Relaxed structures from a DFT study of interstitial Na at the Te core of the Frank partial of interstitial type in CdTe (F-43m)

They can include metastable forms and reference structures, such as a clean host or a free molecule. Learned potentials proposed many of the starting structures, and made any amorphous part.

The defect in the dipole's cell (Cd312NaTe312, charge -1), relaxed in r2SCAN:
625
Lattice="24.1519 -24.6526 0.0031 23.9229 24.6526 -0.1369 0 0 18.5481" pbc="T T T"
Cd 41.656 2.262 -0.11
Te 33.523 3.303 -0.059
Cd 35.845 5.014 -0.052
Te 28.023 7.07 -0.078
Cd 22.645 8.065 -0.059
Cd 30.699 8.069 -0.103
Cd 14.651 8.83 -0.064
Te 22.696 10.913 -0.085
Cd 25.386 11.807 -0.099
Cd 17.389 12.224 -0.07
Te 27.935 -15.617 -0.025
Cd 30.638 -14.778 -0.03
Te 14.684 -12.589 0.001
Te 30.622 -11.953 -0.025
Te 22.628 -11.844 -0.028
Cd 17.247 -11.315 -0.011
Cd 33.388 -11.329 -0.028
Cd 25.296 -10.86 -0.029
Te 17.352 -8.467 -0.015
Te 33.336 -8.474 -0.025
Cd 12.03 -8.361 0.017
Te 25.32 -8.018 -0.029
Cd 36.113 -7.928 -0.011
Cd 19.917 -7.178 -0.021
Cd 28.024 -7.114 -0.028
Te 12.118 -5.539 0.022
Cd 6.735 -5.123 0.001
Te 36.064 -5.05 0.028
Te 19.929 -4.321 -0.018
Te 28.075 -4.263 -0.024
Cd 30.814 -3.43 -0.016
Cd 22.6 -3.306 -0.023
Te 6.662 -2.31 0.026
Cd 4.013 -1.387 -0.003
Te 22.556 -0.453 -0.037
Te 30.828 -0.544 0.014
Cd 33.555 0.343 -0.01
Cd 25.277 0.451 -0.015
Te 25.275 3.304 -0.04
Te 17.008 3.752 -0.023
Cd 27.996 4.213 -0.045
Cd 19.749 4.394 -0.043
Cd 11.914 5.725 0.033
Te 19.931 7.263 -0.049
Te 11.828 8.547 0.027
Te 14.608 11.711 -0.033
Cd 37.735 1.967 1.101
Cd 40.488 -1.379 2.005
Te 43.112 -2.337 2.114
Cd 45.498 2.381 2.136
Te 40.225 -5.79 2.187
Cd 42.977 -5.142 2.171
Cd 15.2 -1.395 2.181
Te 40.354 1.405 2.206
Te 7.94 1.498 2.163
Cd 5.279 2.416 2.241
Te 12.856 4.214 2.215
Te 37.392 4.502 2.247
Cd 15.618 4.757 2.231
Cd 39.961 5.731 2.156
Cd 7.739 6.099 2.247
Te 32.085 7.159 2.217
Cd 26.655 7.998 2.245
Cd 34.547 8.639 2.163
Te 26.717 10.851 2.221
Te 34.672 11.483 2.185
Cd 21.362 11.883 2.229
Cd 29.379 11.864 2.202
Te 21.395 14.721 2.204
Te 29.428 14.718 2.186
Cd 24.085 15.604 2.194
Cd 32.014 15.911 2.179
Cd 16.065 16.047 2.224
Te 24.084 18.436 2.169
Cd 26.736 19.407 2.175
Cd 24.1 23.227 2.152
Te 24.208 -23.257 2.288
Te 21.395 -19.458 2.293
Te 29.219 -19.423 2.279
Cd 24.019 -18.433 2.29
Te 16.009 -16.105 2.312
Te 31.923 -15.74 2.297
Te 23.966 -15.608 2.291
Cd 18.607 -14.946 2.297
Cd 26.627 -14.644 2.286
Te 34.667 -12.323 2.319
Te 18.655 -12.113 2.301
Cd 13.29 -11.85 2.332
Te 26.625 -11.812 2.29
Cd 21.26 -10.952 2.291
Cd 29.329 -10.942 2.288
Te 37.405 -9.011 2.305
Te 21.297 -8.104 2.289
Te 29.343 -8.103 2.291
Cd 15.955 -7.667 2.3
Cd 32.093 -7.361 2.291
Cd 23.963 -7.088 2.29
Te 8.159 -5.913 2.303
Te 16.028 -4.785 2.287
Cd 10.728 -4.681 2.315
Te 32.114 -4.492 2.301
Te 23.998 -4.239 2.286
Cd 18.588 -3.4 2.329
Cd 26.704 -3.321 2.293
Te 2.809 -2.412 2.323
Cd 8.004 -1.303 2.285
Te 18.377 -0.535 2.312
Te 26.712 -0.468 2.292
Cd 29.437 0.428 2.325
Cd 21.118 0.462 2.268
Te 21.116 3.333 2.276
Te 29.41 3.291 2.275
Cd 23.854 4.207 2.28
Cd 32.111 4.259 2.254
Te 23.958 7.066 2.265
Te 15.816 7.65 2.297
Cd 18.581 8.263 2.256
Cd 10.542 9.498 2.347
Te 18.633 11.125 2.25
Cd 13.319 12.775 2.286
Te 13.429 -9.012 2.36
Cd 34.896 -3.822 2.363
Te 10.778 -1.848 2.375
Te 34.859 -0.885 2.352
Cd 37.047 0.018 3.985
Te 39.03 -2.048 4.325
Cd 44.382 -1.425 4.447
Cd 11.787 5.547 4.42
Cd 38.888 -4.833 4.503
Te 3.973 1.433 4.55
Te 44.303 1.382 4.471
Te 41.396 5.051 4.48
Te 35.952 7.883 4.482
Cd 30.705 8.088 4.535
Cd 38.489 9.219 4.498
Te 22.66 10.865 4.547
Te 30.749 10.961 4.521
Cd 25.351 11.786 4.533
Cd 33.282 12.291 4.503
Te 25.404 14.63 4.51
Te 17.353 15.018 4.544
Cd 28.065 15.619 4.506
Cd 20.098 15.709 4.524
Te 20.114 18.529 4.49
Te 28.072 18.457 4.485
Cd 22.797 19.412 4.494
Te 22.857 22.24 4.476
Cd 25.485 -22.242 4.578
Te 25.308 -19.418 4.602
Cd 20.085 -18.549 4.621
Cd 27.949 -18.444 4.598
Te 20.012 -15.738 4.616
Te 27.92 -15.622 4.606
Cd 30.61 -14.766 4.593
Cd 22.639 -14.674 4.612
Te 14.698 -12.594 4.644
Te 30.613 -11.944 4.612
Te 22.629 -11.842 4.612
Cd 17.253 -11.304 4.616
Cd 33.375 -11.307 4.636
Cd 25.296 -10.859 4.609
Te 9.482 -9.521 4.64
Te 17.353 -8.457 4.62
Te 33.331 -8.46 4.619
Te 25.324 -8.018 4.608
Cd 36.112 -7.931 4.628
Cd 19.933 -7.214 4.616
Cd 28.026 -7.112 4.609
Cd 6.759 -5.108 4.621
Te 19.968 -4.354 4.62
Te 28.076 -4.261 4.613
Cd 30.815 -3.427 4.615
Cd 22.629 -3.307 4.606
Te 6.763 -2.287 4.608
Cd 4.098 -1.383 4.618
Te 22.581 -0.452 4.577
Te 30.826 -0.542 4.648
Cd 33.552 0.347 4.629
Cd 25.303 0.454 4.603
Cd 41.648 2.254 4.56
Cd 9.017 2.375 4.591
Te 25.284 3.307 4.598
Te 33.525 3.308 4.576
Te 16.945 3.416 4.584
Cd 28.006 4.22 4.592
Cd 19.701 4.272 4.595
Cd 35.841 5.03 4.584
Te 8.983 5.179 4.604
Te 28.032 7.077 4.565
Te 19.843 7.155 4.582
Cd 22.567 8.01 4.57
Te 11.824 8.379 4.638
Cd 14.628 8.803 4.616
Te 14.577 11.666 4.617
Cd 17.362 12.182 4.569
Cd 12.014 -8.185 4.656
Te 12.099 -5.349 4.691
Te 36.062 -5.052 4.668
Cd 14.669 -4.091 4.699
Cd 17.28 0.519 4.726
Te 14.744 -1.193 4.826
Cd 11.815 -0.992 4.862
Te 11.796 1.853 4.888
Cd 37.712 1.978 5.659
Cd 40.467 -1.382 6.644
Te 40.208 -5.805 6.821
Cd 42.959 -5.155 6.807
Te 43.085 -2.349 6.754
Te 40.3 1.398 6.846
Cd 45.577 2.369 6.774
Cd 39.951 5.725 6.791
Cd 34.55 8.653 6.802
Te 34.679 11.497 6.818
Cd 29.375 11.875 6.836
Te 21.392 14.696 6.838
Te 29.436 14.729 6.822
Cd 24.083 15.591 6.828
Cd 32.015 15.95 6.821
Te 24.108 18.425 6.804
Cd 26.763 19.41 6.809
Cd 24.144 23.235 6.778
Te 24.298 -23.247 6.931
Te 21.413 -19.471 6.93
Te 29.218 -19.405 6.927
Cd 24.032 -18.441 6.925
Te 16.013 -16.112 6.947
Te 31.895 -15.71 6.931
Te 23.97 -15.616 6.927
Cd 18.605 -14.937 6.932
Cd 26.629 -14.649 6.928
Te 34.666 -12.388 6.936
Te 18.653 -12.104 6.936
Cd 13.286 -11.81 6.949
Te 26.622 -11.817 6.927
Cd 21.262 -10.953 6.934
Cd 29.321 -10.939 6.928
Te 37.392 -9.032 6.944
Te 21.305 -8.105 6.936
Te 29.345 -8.099 6.928
Cd 32.089 -7.332 6.927
Cd 23.969 -7.085 6.927
Te 8.162 -5.874 6.949
Te 32.121 -4.469 6.937
Te 24.002 -4.235 6.927
Cd 18.602 -3.402 6.928
Cd 26.709 -3.317 6.933
Te 2.858 -2.405 6.935
Cd 8.131 -1.409 6.905
Te 26.713 -0.463 6.928
Cd 21.262 0.49 6.932
Te 7.723 1.4 6.859
Cd 5.112 2.438 6.914
Te 21.135 3.346 6.92
Te 29.416 3.293 6.911
Cd 23.87 4.228 6.914
Cd 32.115 4.265 6.889
Te 37.387 4.486 6.876
Cd 7.732 6.147 6.915
Te 23.942 7.08 6.892
Te 32.091 7.166 6.852
Te 15.791 7.515 6.931
Cd 26.645 8.008 6.876
Cd 18.56 8.215 6.907
Cd 10.53 9.412 6.944
Te 26.71 10.859 6.853
Te 18.611 11.078 6.887
Cd 21.343 11.855 6.865
Cd 13.308 12.756 6.944
Cd 16.051 16.031 6.859
Te 13.424 -8.975 6.96
Cd 15.973 -7.685 6.964
Te 16.113 -4.837 6.977
Cd 10.689 -4.529 7.026
Cd 34.905 -3.8 6.998
Te 34.891 -0.862 6.982
Te 18.591 -0.524 7
Cd 29.439 0.429 6.962
Cd 15.877 4.551 6.994
Te 12.962 4.744 7.133
Te 10.842 -1.748 7.334
Te 12.043 2.141 7.634
Cd 37.055 0.033 8.663
Te 14.555 -0.942 8.823
Cd 9.247 2.495 8.903
Te 39.027 -2.05 8.973
Cd 38.885 -4.836 9.141
Cd 44.387 -1.427 9.067
Te 44.298 1.38 9.073
Te 41.396 5.052 9.111
Te 35.958 7.877 9.112
Cd 38.489 9.224 9.125
Cd 33.284 12.305 9.132
Te 25.407 14.631 9.147
Cd 28.068 15.625 9.139
Te 20.114 18.525 9.118
Te 28.088 18.463 9.127
Cd 22.797 19.409 9.111
Te 22.862 22.236 9.08
Te 25.312 -19.418 9.247
Cd 20.088 -18.554 9.245
Te 20.013 -15.744 9.244
Cd 22.641 -14.682 9.247
Te 22.636 -11.85 9.246
Te 30.606 -11.943 9.249
Cd 33.365 -11.302 9.225
Cd 25.3 -10.859 9.247
Te 33.326 -8.454 9.24
Te 25.329 -8.018 9.244
Cd 28.029 -7.11 9.247
Te 28.083 -4.26 9.249
Cd 14.656 -3.786 9.164
Cd 4.113 -1.387 9.249
Cd 41.644 2.255 9.168
Te 25.293 3.312 9.231
Te 33.526 3.307 9.211
Cd 28.012 4.226 9.227
Cd 35.845 5.02 9.217
Te 9.044 5.245 9.235
Te 19.836 7.139 9.23
Te 28.032 7.083 9.19
Cd 22.557 8.006 9.21
Cd 30.705 8.094 9.166
Te 22.655 10.862 9.186
Te 30.752 10.968 9.151
Te 14.597 11.644 9.248
Cd 25.347 11.786 9.169
Cd 17.375 12.18 9.212
Te 17.356 15.015 9.175
Cd 20.101 15.705 9.154
Cd 25.522 -22.24 9.272
Cd 27.952 -18.443 9.255
Te 27.918 -15.622 9.252
Cd 30.607 -14.765 9.267
Te 14.696 -12.59 9.255
Cd 17.258 -11.316 9.264
Te 9.501 -9.508 9.264
Te 17.376 -8.473 9.272
Cd 12.039 -8.164 9.28
Cd 36.107 -7.925 9.263
Cd 19.936 -7.186 9.253
Te 12.191 -5.339 9.288
Cd 6.775 -5.09 9.284
Te 36.058 -5.047 9.301
Te 19.961 -4.327 9.261
Cd 30.82 -3.423 9.257
Cd 22.63 -3.311 9.253
Te 6.783 -2.269 9.253
Te 22.624 -0.455 9.258
Te 30.836 -0.539 9.282
Cd 33.564 0.347 9.26
Cd 17.042 0.353 9.269
Cd 25.336 0.46 9.26
Te 4.013 1.433 9.292
Te 16.987 3.336 9.32
Cd 19.716 4.251 9.258
Te 11.834 8.51 9.308
Cd 14.667 8.764 9.28
Cd 11.815 5.74 9.66
Cd 37.724 1.971 10.359
Cd 40.481 -1.38 11.279
Cd 42.974 -5.145 11.438
Te 43.103 -2.34 11.386
Cd 13.692 -1.065 11.371
Cd 45.508 2.38 11.4
Cd 39.958 5.727 11.426
Cd 34.552 8.646 11.428
Te 34.68 11.489 11.442
Cd 32.033 15.938 11.447
Te 24.086 18.425 11.434
Cd 26.736 19.406 11.429
Cd 24.119 23.222 11.399
Te 24.218 -23.263 11.541
Cd 15.95 -7.578 11.543
Te 40.221 -5.789 11.455
Te 16.007 -4.725 11.506
Te 2.829 -2.413 11.543
Cd 8.072 -1.203 11.509
Te 40.337 1.403 11.481
Te 8.212 1.592 11.451
Cd 5.49 2.399 11.518
Te 29.419 3.295 11.547
Cd 32.117 4.264 11.525
Te 37.387 4.501 11.517
Te 23.954 7.076 11.519
Te 32.091 7.164 11.481
Cd 26.653 8.009 11.507
Te 26.719 10.86 11.482
Te 18.616 11.074 11.527
Cd 21.342 11.856 11.507
Cd 29.382 11.877 11.468
Te 21.388 14.698 11.473
Te 29.446 14.732 11.453
Cd 24.077 15.592 11.46
Cd 16.066 16.048 11.489
Te 21.402 -19.46 11.568
Cd 24.027 -18.437 11.562
Te 16.009 -16.111 11.579
Te 31.916 -15.751 11.561
Te 23.965 -15.611 11.569
Cd 18.612 -14.963 11.568
Cd 26.623 -14.642 11.57
Te 34.658 -12.271 11.563
Te 18.669 -12.132 11.566
Cd 13.294 -11.832 11.57
Te 26.623 -11.811 11.569
Cd 21.269 -10.958 11.565
Cd 29.326 -10.936 11.573
Te 13.453 -8.997 11.565
Te 37.406 -9.006 11.57
Te 21.314 -8.114 11.56
Te 29.341 -8.098 11.57
Cd 32.089 -7.351 11.567
Cd 23.975 -7.091 11.567
Te 8.226 -5.884 11.571
Cd 10.793 -4.596 11.629
Te 32.115 -4.482 11.577
Te 24.016 -4.243 11.564
Cd 34.898 -3.813 11.638
Cd 18.551 -3.401 11.574
Cd 26.718 -3.32 11.571
Te 34.865 -0.877 11.627
Te 18.497 -0.52 11.562
Te 26.742 -0.466 11.574
Cd 29.462 0.432 11.602
Cd 21.19 0.477 11.562
Te 21.148 3.338 11.572
Te 12.816 4.038 11.607
Cd 23.879 4.221 11.553
Cd 15.594 4.554 11.614
Te 5.072 5.203 11.558
Cd 7.729 6.082 11.596
Te 15.797 7.499 11.585
Cd 18.545 8.205 11.559
Cd 10.512 9.569 11.594
Cd 13.321 12.779 11.559
Te 10.883 -1.766 11.671
Cd 37.052 0.022 13.267
Te 39.033 -2.046 13.605
Cd 44.389 -1.423 13.709
Te 44.294 1.384 13.727
Te 35.949 7.88 13.749
Te 28.071 18.466 13.743
Te 22.867 22.247 13.726
Cd 25.513 -22.238 13.814
Te 17.359 -8.478 13.831
Cd 6.756 -5.091 13.834
Cd 38.891 -4.831 13.775
Te 6.767 -2.267 13.79
Cd 4.098 -1.376 13.84
Te 4.005 1.441 13.752
Cd 41.64 2.257 13.828
Te 33.524 3.307 13.85
Te 41.392 5.055 13.753
Cd 11.896 5.64 13.761
Te 28.033 7.078 13.824
Cd 22.589 8.014 13.84
Cd 30.708 8.081 13.8
Te 11.816 8.484 13.833
Cd 38.486 9.216 13.76
Te 22.677 10.872 13.817
Te 30.749 10.953 13.784
Cd 25.364 11.792 13.8
Cd 17.376 12.208 13.834
Cd 33.287 12.271 13.765
Te 25.409 14.637 13.776
Te 17.365 15.044 13.808
Cd 28.067 15.627 13.761
Cd 20.11 15.724 13.788
Te 20.12 18.543 13.756
Cd 22.803 19.421 13.753
Te 25.313 -19.416 13.876
Cd 20.083 -18.55 13.891
Cd 27.956 -18.445 13.877
Te 20.01 -15.74 13.895
Te 27.931 -15.623 13.877
Cd 30.629 -14.778 13.88
Cd 22.637 -14.674 13.889
Te 14.691 -12.598 13.889
Te 30.617 -11.951 13.885
Te 22.628 -11.841 13.893
Cd 17.25 -11.32 13.865
Cd 33.374 -11.296 13.91
Cd 25.296 -10.859 13.891
Te 9.489 -9.545 13.901
Te 33.332 -8.449 13.89
Cd 12.05 -8.268 13.884
Te 25.324 -8.018 13.892
Cd 36.113 -7.924 13.897
Cd 19.93 -7.216 13.874
Cd 28.027 -7.111 13.893
Te 12.208 -5.44 13.916
Te 36.063 -5.045 13.94
Te 19.968 -4.363 13.854
Te 28.077 -4.26 13.897
Cd 14.716 -3.971 13.914
Cd 30.817 -3.428 13.897
Cd 22.622 -3.309 13.873
Te 22.622 -0.457 13.861
Te 30.832 -0.542 13.933
Cd 33.558 0.347 13.909
Cd 17.154 0.438 13.911
Cd 25.329 0.458 13.882
Te 25.295 3.31 13.872
Te 16.967 3.398 13.909
Cd 28.013 4.222 13.865
Cd 19.697 4.268 13.889
Cd 35.839 5.026 13.856
Te 9.063 5.189 13.882
Te 19.877 7.16 13.863
Cd 14.631 8.814 13.884
Te 14.594 11.693 13.87
Te 14.611 -1.124 13.954
Cd 9.213 2.39 14.012
Cd 11.57 -0.968 14.271
Te 11.838 1.736 14.89
Cd 37.713 1.979 14.946
Cd 40.477 -1.379 15.919
Te 43.1 -2.337 16.025
Cd 45.568 2.372 16.027
Cd 24.144 23.242 16.032
Te 40.218 -5.789 16.093
Cd 42.969 -5.143 16.078
Te 7.646 1.448 16.137
Te 40.306 1.402 16.122
Cd 39.948 5.736 16.064
Te 32.083 7.156 16.123
Cd 26.654 7.993 16.144
Cd 34.547 8.631 16.074
Te 26.703 10.843 16.122
Te 34.672 11.473 16.088
Cd 29.367 11.833 16.104
Cd 21.424 11.936 16.136
Te 29.384 14.681 16.09
Te 21.428 14.766 16.109
Cd 24.12 15.631 16.097
Cd 31.964 15.84 16.071
Cd 16.062 16.046 16.128
Te 24.114 18.459 16.072
Cd 26.767 19.431 16.065
Te 24.289 -23.24 16.159
Te 21.405 -19.468 16.204
Te 29.225 -19.399 16.2
Cd 24.024 -18.436 16.192
Te 16.002 -16.101 16.221
Te 31.924 -15.738 16.197
Te 23.974 -15.611 16.202
Cd 18.597 -14.931 16.206
Cd 26.638 -14.652 16.201
Te 34.67 -12.367 16.202
Te 18.639 -12.097 16.204
Cd 13.29 -11.864 16.214
Te 26.628 -11.818 16.204
Cd 21.25 -10.947 16.208
Cd 29.331 -10.945 16.206
Te 13.432 -9.032 16.218
Te 37.401 -9.011 16.209
Te 21.287 -8.099 16.21
Te 29.349 -8.104 16.207
Cd 15.982 -7.739 16.172
Cd 32.095 -7.342 16.213
Cd 23.954 -7.083 16.204
Te 8.03 -6 16.196
Cd 10.663 -5.021 16.213
Te 16.145 -4.901 16.151
Te 32.124 -4.476 16.217
Te 23.986 -4.235 16.206
Cd 18.609 -3.384 16.161
Cd 26.694 -3.319 16.21
Te 2.863 -2.387 16.171
Cd 7.832 -1.333 16.217
Te 18.536 -0.56 16.163
Te 26.705 -0.465 16.22
Cd 29.431 0.425 16.244
Cd 21.165 0.458 16.151
Cd 5.033 2.446 16.164
Te 21.136 3.337 16.202
Te 29.411 3.289 16.189
Cd 23.857 4.217 16.183
Cd 32.111 4.256 16.166
Te 37.384 4.492 16.151
Cd 15.818 4.85 16.202
Te 13.055 4.934 16.174
Cd 7.769 6.102 16.198
Te 23.958 7.074 16.161
Te 15.957 7.776 16.176
Cd 18.695 8.372 16.173
Cd 10.564 9.428 16.197
Te 18.694 11.219 16.155
Cd 13.314 12.777 16.196
Cd 34.907 -3.801 16.276
Te 34.893 -0.862 16.265
Te 10.462 -2.242 16.445
Te 11.812 1.814 17.688
Cd 37.055 0.031 17.952
Te 14.594 -1.375 18.117
Te 39.034 -2.049 18.247
Cd 44.399 -1.422 18.343
Te 44.31 1.386 18.343
Cd 9.12 2.419 18.304
Cd 38.893 -4.834 18.419
Cd 14.619 -4.204 18.401
Na 16.919 0.736 18.36
Te 41.393 5.058 18.384
Te 35.952 7.873 18.392
Cd 38.483 9.223 18.408
Te 30.735 10.94 18.429
Cd 33.272 12.25 18.411
Te 25.408 14.647 18.425
Cd 28.067 15.622 18.418
Cd 20.118 15.733 18.43
Te 28.046 18.456 18.4
Te 20.126 18.551 18.394
Cd 22.809 19.429 18.389
Te 22.881 22.256 18.353
Cd 25.438 -22.23 18.528
Te 25.298 -19.408 18.518
Cd 20.083 -18.544 18.52
Cd 27.941 -18.438 18.514
Te 20.007 -15.733 18.52
Cd 22.638 -14.677 18.518
Te 9.453 -9.57 18.536
Cd 11.811 -0.87 18.483
Te 3.914 1.428 18.528
Te 9.078 5.215 18.506
Te 17.371 15.058 18.451
